Simulation summary

Q: What does EAM (force field) give for the Co-Ag-Ni compound CoAg4Ni3 [Pm]?
A: The volume per atom is 14.5 Å^3/atom.

Q: What does optB88-vdW give for ordered Y3Sc0.5In0.5N4 [P2/m]?
A: The electron effective mass m* is 0.24 m₀.

Task: estimate the vdW-DF3-opt2 result for the barium lanthanum titanium sulfide BaLaTi2S5 [P4/mmm].
Answer: volume per atom 21.6 Å^3/atom

Q: What does DFT (LDA) give for the titanium vanadium oxide TiVO4 [Pmc21]?
A: The net spin moment is 0.17 μ_B/atom.

Q: What does DFT-HSE06 give for MnAl12 [Im-3] (+1.5% uniaxial strain along [111])?
A: The calculated bandgap energy is 0.00 eV.

Task: estimate the DFT-r2SCAN result for the Np-Pt compound NpPt [Cmcm] (under biaxial strain of +1% in the (001) plane).
Answer: net spin moment 2.07 μ_B/atom

Q: What does DFT-PBEsol give for ordered AuI2Br0.5Cl0.5 [Pm] (cell parameters taken from Cu2I4BrCl)?
A: The calculated minimum direct energy gap is 0.812 eV.

Q: What does DFT-r2SCAN give for the Nb-W-Ru-Cu compound NbWRuCu5 [Pmm2] (remark: doubtful: the average over energy may be far from the value at the Fermi level itself, and can even change the other way)?
A: The N(E) within ~0.2 eV of E_F is 0.950 states/eV per atom.